Computed values

r²SCAN gives Ca4LaIn5 in P4/mmm an unscreened plasma frequency of 4.73 eV, a v_F,rms of 7.33 ×10⁵ m/s, an electrical resistivity times electron MFP of 16.9 ×10⁻¹⁶ Ω m², a smallest principal plasma frequency of 4.19 eV, a largest principal value of ω_p of 4.98 eV and a ρλ along the most favorable axis of 15.9 ×10⁻¹⁶ Ω m².
r²SCAN predicts that Fe2NiCu in P4mm, no. 99 has an unscreened plasma frequency of 6.26 eV, a v_F,rms of 5.06 ×10⁵ m/s, an electrical resistivity times electron MFP of 8.30 ×10⁻¹⁶ Ω m², a smallest principal plasma frequency of 5.99 eV, a largest principal value of ω_p of 6.39 eV and a ρλ along the most favorable axis of 7.37 ×10⁻¹⁶ Ω m².
r²SCAN gives Ca4Pd3Au in Pmm2, no. 25 an unscreened plasma frequency of 3.74 eV, a v_F,rms of 6.08 ×10⁵ m/s, an electrical resistivity times electron MFP of 22.8 ×10⁻¹⁶ Ω m², a smallest principal plasma frequency of 3.35 eV, a largest principal value of ω_p of 4.39 eV and a ρλ along the most favorable axis of 18.7 ×10⁻¹⁶ Ω m².
r²SCAN predicts that LaPd8Ga4 in I4/mmm has an unscreened plasma frequency of 4.33 eV, a v_F,rms of 5.00 ×10⁵ m/s, an electrical resistivity times electron MFP of 14.7 ×10⁻¹⁶ Ω m², a smallest principal plasma frequency of 4.15 eV, a largest principal value of ω_p of 4.42 eV and a ρλ along the most favorable axis of 14.7 ×10⁻¹⁶ Ω m².
r²SCAN gives Hf5NbRu4 in P4/mmm, no. 123 an unscreened plasma frequency of 4.09 eV, a v_F,rms of 5.14 ×10⁵ m/s, an electrical resistivity times electron MFP of 16.1 ×10⁻¹⁶ Ω m², a smallest principal plasma frequency of 2.96 eV, a largest principal value of ω_p of 4.56 eV and a ρλ along the most favorable axis of 12.8 ×10⁻¹⁶ Ω m².
r²SCAN gives ZrFe4In in F-43m, no. 216 an unscreened plasma frequency of 2.81 eV, a v_F,rms of 2.13 ×10⁵ m/s, an electrical resistivity times electron MFP of 16.3 ×10⁻¹⁶ Ω m² and a degree of transport spin polarisation of 39 %.
r²SCAN gives ScIr3Si7 in R-3c, no. 167 an unscreened plasma frequency of 0.72 eV, a v_F,rms of 2.81 ×10⁵ m/s, an electrical resistivity times electron MFP of 288 ×10⁻¹⁶ Ω m², a smallest principal plasma frequency of 0.66 eV, a largest principal value of ω_p of 0.75 eV and a ρλ along the most favorable axis of 260 ×10⁻¹⁶ Ω m².
r²SCAN gives Y2Ni2Ag in Cmmm an unscreened plasma frequency of 4.27 eV, a v_F,rms of 4.22 ×10⁵ m/s, an electrical resistivity times electron MFP of 12.0 ×10⁻¹⁶ Ω m², a smallest principal plasma frequency of 3.96 eV, a largest principal value of ω_p of 4.56 eV and a ρλ along the most favorable axis of 10.6 ×10⁻¹⁶ Ω m².